Computed values

r2SCAN gives SrCu6Si2 in P4/mmm a reflectance at 450 nm of 52 %, a reflectance at 550 nm of 57 %, a reflectance at 633 nm of 61 % and a reflectance at 650 nm of 62 %. r²SCAN+rVV10 predicts that CaIn2Sb2 in R-3m has a shortest In–In distance of 2.78 angstrom, a shortest In–Sb bond length of 2.87 angstrom and a shortest Ca–Sb bond length of 3.23 angstrom. r2SCAN predicts that Zr2PtBe2 in P4/mbm has a CIELAB lightness of 78, an a* of -2, a b* coordinate in CIELAB colour space of 6 and a colour coordinate C* (CIELAB) of 7. r2SCAN predicts that RbCdGaF6 in Imma has an effective hole mass parallel to a of 1.4 m₀, a hole eff. mass (b direction) of 38 m₀ and an effective mass of holes in the c direction of 38 m₀. r2SCAN predicts that Mg2ZrRh2 in Cmmm has a principal EFG component Vzz at the Mg site of -0.67 ×10²¹ V/m², an EFG asymmetry parameter η at the Mg site of 0.87, a modulus of the magnesium nuclear quadrupole coupling e²Qq/h of 3.24 MHz, a position of the highest-frequency peak in the magnesium NQR spectrum of 0.877 MHz, a principal EFG component Vzz at the Zr site of -0.76 ×10²¹ V/m² and an EFG asymmetry parameter η at the Zr site of 0.43. HSE06 predicts that C11H11N3O4 in P-1 has a calculated energy gap of 2.92 eV. r2SCAN gives Ca2Ir2Sb in C2/c a 11 component of the elastic stiffness tensor in Voigt notation of 165 GPa, a 12 component of the elastic stiffness tensor in Voigt notation of 65.7 GPa, a 13 component of the elastic stiffness tensor in Voigt notation of 77.9 GPa, a 22 component of the elastic stiffness tensor in Voigt notation of 119 GPa, a 23 component of the elastic stiffness tensor in Voigt notation of 56.3 GPa and a 33 component of the elastic stiffness tensor in Voigt notation of 151 GPa. r2SCAN predicts that Ca5PbS6 in C2/m has an average QTAIM atomic volume of Ca of 13.5 Å^3, an average QTAIM atomic volume of Pb of 23.6 Å^3 and an average QTAIM atomic volume of S of 32.4 Å^3.